Computed values

Crystal & Space group & Case & Functional & Remark & Result & experimental value \\
\hline
LaSc$_2$Ga$_3$ & No. 123 & - & SG4 & - & near-Fermi-level density of states (DOS, window half-width ≈ 0.4 eV) 0.575 states/eV per atom & - \\
delta-tungsten mononitride & No. 187 & - & GGA-PBEsol & - & near-Fermi-level density of states (DOS, window half-width ≈ 0.4 eV) 0.500 states/eV per atom; Voigt–Reuss–Hill shear modulus 176.3 GPa; polycrystalline Young's modulus (Hill) 462.4 GPa; C$_{11}$ 685.4 GPa; C$_{12}$ 208.2 GPa; C$_{13}$ 292.0 GPa & WN (phase not stated): Young's modulus 390 GPa (single crystal) \\
In$_4$Ni$_4$BiSb$_3$ & No. 215 & - & HSE03 & - & near-Fermi-level density of states (DOS, window half-width ≈ 0.4 eV) 0.360 states/eV per atom & - \\
Ta$_2$Ru & No. 69 & - & OFR2 & - & near-Fermi-level density of states (DOS, window half-width ≈ 0.4 eV) 0.799 states/eV per atom & - \\
HfInN$_2$ & No. 123 & - & vdW-DF2 & - & near-Fermi-level density of states (DOS, window half-width ≈ 0.4 eV) 0.314 states/eV per atom; excess enthalpy over a mechanical mixture of Fm$\bar{3}$m HfN and Fm$\bar{3}$m InN 147.6 meV per atom & - \\
MoRu$_3$ & No. 221 & - & GGA-PBEsol & - & near-Fermi-level density of states (DOS, window half-width ≈ 0.4 eV) 0.922 states/eV per atom; largest normal-mode wavenumber at the simulation cell's Brillouin-zone center 232.3 cm⁻¹ & - \\
MoSn3S7Se & P3m1 & - & TPSS & - & near-Fermi-level density of states (DOS, window half-width ≈ 0.4 eV) 0.250 states/eV per atom & - \\
CdHg$_3$O$_4$ & No. 221 & - & HSE06 hybrid DFT & - & near-Fermi-level density of states (DOS, window half-width ≈ 0.4 eV) 0.216 states/eV per atom; largest normal-mode wavenumber at the simulation cell's Brillouin-zone center 342.7 cm⁻¹ & - \\
LuSc$_2$Sn$_3$O$_6$ & No. 12 & - & GGA-PBEsol & - & near-Fermi-level density of states (DOS, window half-width ≈ 0.4 eV) 0.123 states/eV per atom; Voigt–Reuss–Hill shear modulus 52.62 GPa; polycrystalline Young's modulus (Hill) 138.1 GPa; largest normal-mode wavenumber at the simulation cell's Brillouin-zone center 570.8 cm⁻¹; excess enthalpy over a mechanical mixture of R$\bar{3}$m ScSnO$_2$ and R$\bar{3}$m LuSnO$_2$ 2.839 meV per atom; Poisson's ratio (Hill) 0.312 & - \\
RuRh5 & P2/m & - & r2SCAN meta-GGA & - & near-Fermi-level density of states (DOS, window half-width ≈ 0.4 eV) 1.176 states/eV per atom & - \\
HfW2TiO8 & Cmmm & - & DFT-LDA & - & near-Fermi-level density of states (DOS, window half-width ≈ 0.4 eV) 0.401 states/eV per atom & - \\
W$_6$PbGe$_2$P$_3$ & No. 35 & - & GGA-PBEsol & - & near-Fermi-level density of states (DOS, window half-width ≈ 0.4 eV) 0.443 states/eV per atom; Voigt–Reuss–Hill shear modulus 125.7 GPa; polycrystalline Young's modulus (Hill) 304.2 GPa; largest normal-mode wavenumber at the simulation cell's Brillouin-zone center 399.3 cm⁻¹; excess enthalpy over a mechanical mixture of P4mm W$_2$GeP and P4mm W$_2$PbP 79.13 meV per atom; Poisson's ratio (Hill) 0.210 & - \\
HfTi$_5$N$_6$ & No. 123 & - & r2SCAN+SOC & - & near-Fermi-level density of states (DOS, window half-width ≈ 0.4 eV) 0.386 states/eV per atom & - \\
V$_2$MoRuN$_2$ & No. 5 & - & GGA-PBEsol & doubtful: it relaxed to a cell whose proportions differ from the given one's by over 8% & near-Fermi-level density of states (DOS, window half-width ≈ 0.4 eV) 0.669 states/eV per atom; largest normal-mode wavenumber at the simulation cell's Brillouin-zone center 727.5 cm⁻¹ & - \\
Ba$_2$Zn$_4$Al$_2$SiGe & No. 38 & - & vdW-DF3-opt2 & - & near-Fermi-level density of states (DOS, window half-width ≈ 0.4 eV) 0.340 states/eV per atom; excess enthalpy over a mechanical mixture of I4mm BaZn$_2$AlGe and I4mm BaZn$_2$AlSi -1.035 meV per atom & - \\
Ti$_2$NbNi & No. 65 & - & DFT-LDA & - & near-Fermi-level density of states (DOS, window half-width ≈ 0.4 eV) 1.204 states/eV per atom & - \\
BaAu$_2$GaGe & No. 22 & - & rev-vdW-DF2 & - & near-Fermi-level density of states (DOS, window half-width ≈ 0.4 eV) 0.490 states/eV per atom & - \\
Pt$_4$NiPd$_3$Si$_4$ & No. 121 & - & DFT-LDA & - & near-Fermi-level density of states (DOS, window half-width ≈ 0.4 eV) 0.186 states/eV per atom & - \\
MoPt$_4$ & No. 87 & - & r2SCAN meta-GGA & - & near-Fermi-level density of states (DOS, window half-width ≈ 0.4 eV) 0.861 states/eV per atom & - \\
La3ZnN & P4/mmm & - & GGA-PBEsol & - & near-Fermi-level density of states (DOS, window half-width ≈ 0.4 eV) 0.821 states/eV per atom & - \\
La2Sc & Cmcm & - & SG4 & - & near-Fermi-level density of states (DOS, window half-width ≈ 0.4 eV) 1.703 states/eV per atom & - \\
TaAu & No. 221 & m/n superlattice, m = 1, n = 1 & r2SCAN meta-GGA & - & near-Fermi-level density of states (DOS, window half-width ≈ 0.4 eV) 1.065 states/eV per atom; Drude plasma energy ħω_p averaged over directions 3.158 eV; direction-averaged ρλ 21.25 10⁻¹⁶ Ω m² & - \\
Ca$_{10}$CuAg & No. 139 & -2.4% (110) biaxial strain & r2SCAN+rVV10 & - & near-Fermi-level density of states (DOS, window half-width ≈ 0.4 eV) 0.943 states/eV per atom; strain energy E$_s$ 5.929 meV per atom; mean in-plane stress (negative in compression) -1.170 GPa & - \\
SnPb & No. 123 & - & GGA-PBEsol & - & near-Fermi-level density of states (DOS, window half-width ≈ 0.4 eV) 0.479 states/eV per atom; Voigt–Reuss–Hill shear modulus 11.42 GPa; polycrystalline Young's modulus (Hill) 31.93 GPa; largest normal-mode wavenumber at the simulation cell's Brillouin-zone center 81.83 cm⁻¹; Poisson's ratio (Hill) 0.398; polycrystalline longitudinal sound velocity 2.653 km/s & - \\